Calculated properties

When YNaCs2Sb2 in Ibam is calculated with r2SCAN+rVV10, the nearest-neighbour Y–Sb distance is 3.03 Å, the nearest-neighbour Na–Sb distance is 3.24 Å and the nearest-neighbour Cs–Sb distance is 3.91 Å.

When Ag8GaAl4 in Amm2 is calculated with r²SCAN, the density of states at the Fermi level is 0.26 per eV per atom.